Computed values

ZnCrO2 [No. 65] by AM05 -> density of states within about 0.4 eV of the Fermi level 0.270 states/eV per atom, largest spin moment on one atom 3.404 μB
cesium dichlorobromide (CsBrCl2) [No. 194] by PBEsol -> electron effective mass 1.50 electron masses
indium phosphide (InP) [No. 194] by r²SCAN -> density of states within about 0.2 eV of the Fermi level 0.314 states/eV per atom, mean Fermi velocity 6.222 10⁵ m/s
KBaAs [No. 216], in the KBaSb lattice by LDA -> shear modulus (Hill average) 9.28 GPa, Young's modulus (Hill average) 22.41 GPa, elastic constant C11 33.81 GPa, elastic constant C12 2.26 GPa, elastic constant C44 6.40 GPa